ScMn2Al5 (I4/mmm), (100) surface, 7.8 Å film by PET-OMat-S (machine-learned potential) -> surface energy γ 1.56 J/m2
Ag$_{2}$W$_{5}$(100) surface (C2/m, #12), 9.2 Å film by HSE06 (remark: doubtful: it includes the strain energy of another functional's geometry) -> surface energy γ 1.45 J/m2
Al$_{5}$Ti(010) surface (C2/m, #12), 12.8 Å film by vdW-DF-cx (remark: doubtful: it includes the strain energy of another functional's geometry) -> surface energy γ 1.10 J/m2
BiPdCa(100) surface (Pnma, #62), 11.1 Å film by r²SCAN+SOC (remark: doubtful: it includes the strain energy of another functional's geometry) -> surface energy γ 0.79 J/m2
CoSmGe(100) surface (Pnma, #62), 10.9 Å film by MACE-MPA-0 (machine-learned potential) -> surface energy γ 1.39 J/m2
Mo$_{8}$Ti(100) surface (C2/m, #12), 12.0 Å film by EAM (force field) -> surface energy γ 2.80 J/m2
ordered RhAs$_{0.5}$Sb$_{0.5}$(001) surface (P2$_{1}$/c, #14), 8.7 Å film by r²SCAN+SOC (remark: doubtful: it includes the strain energy of another functional's geometry) -> surface energy γ 1.49 J/m2
CaAlSiH (P3m1), (11-20) surface, 8.2 Å film by PBEsol -> surface energy γ 1.03 J/m2
CaTiF6 (Fm-3m), (001) surface, 4.1 Å film by r²SCAN+D3(BJ) -> surface energy γ 0.43 J/m2
θ-TaN(11-20) surface, 7.3 Å film by optB88-vdW (remark: doubtful: it includes the strain energy of another functional's geometry) -> surface energy γ 3.43 J/m2
Hf2CN4 (P-3m1), (11-20) surface, 3.5 Å film by PBEsol -> surface energy γ 1.25 J/m2
ZnIr$_{2}$V(110) surface (P4/mmm, #123), 3.9 Å film by rev-vdW-DF2 (remark: doubtful: it includes the strain energy of another functional's geometry) -> surface energy γ 2.70 J/m2